Calculated properties

an NbOI2-type monolayer of NbOCl2, at +2% biaxial strain, relaxed from a polar start
functional: r²SCAN
remark: not checked against measurements
lattice constant along the metal-oxygen chain axis: 3.958 Å
lattice constant along the halogen-bridged axis: 6.847 Å
vertical distance between the topmost and bottommost atoms: 3.87 Å
metal dimerization (long minus short metal-metal distance across the halogen bridges): 0.888 Å
2D in-plane polarization Pin: 204 pC/m
effective charge from the dipole moment per metal atom divided by its polar displacement: 8.9 e

NbOI2-type monolayer NbOI2, subjected to +2% biaxial strain, after structural optimization of a polar input geometry
functional: r2SCAN+rVV10
remark: not checked against measurements
lattice constant along the metal-oxygen chain axis: 3.972 Å
lattice constant along the halogen-bridged axis: 7.661 Å
vertical distance between the topmost and bottommost atoms: 4.55 Å
metal dimerization (long minus short metal-metal distance across the halogen bridges): 1.296 Å
2D in-plane polarization Pin: 169 pC/m
effective charge from the dipole moment per metal atom divided by its polar displacement: 8.8 e

single NbOBr2 sheet adopting the NbOI2 crystal structure, subjected to -4% biaxial strain, after structural optimization of a polar input geometry
functional: PBEsol
remark: not checked against measurements; it has no polar well
lattice constant along the metal-oxygen chain axis: 3.709 Å
lattice constant along the halogen-bridged axis: 6.687 Å
vertical distance between the topmost and bottommost atoms: 4.21 Å
metal dimerization (long minus short metal-metal distance across the halogen bridges): 0.836 Å
2D stress along the metal-oxygen chain axis (positive if tensile): -6.98 N/m
2D stress along the halogen-bridged axis (positive if tensile): -2.89 N/m